Calculated properties

## amorphous InGaZnO4 of low density (5.24 g/cm³), Zn atom (neighbours O at 1.91, 2.00 and 2.14 Å; H at 1.81 Å; nearest metal Ga at 2.83 Å; 1.81 Å from the defect) at an O vacancy holding one H (charge +1; as H on metal; the missing O was bonded to 1 In, 1 Ga and 1 Zn; nearest metals Zn at 1.9 Å, In at 2.2 Å, Zn at 2.7 Å, Ga at 2.9 Å and In at 3.2 Å)
r2SCAN ΔSCF results
remark: not checked against measurements; a learned potential made the glass; without the cell's charged background, about 0.2 eV higher per unit of positive charge
Zn 2p core-level binding energy shift relative to the Zn average in the defect-free film: 0.87 eV